DFT results

monoclinic AuFeV2O7 (C2), ε_biax = +1.5% in the (001) plane, all other strains zero; GGA-PBE; ⟨d_NN⟩: 1.787 Å; distance from vanadium to the closest atom in its first coordination shell: 1.684 Å; maximum first-shell bond length around vanadium: 1.811 Å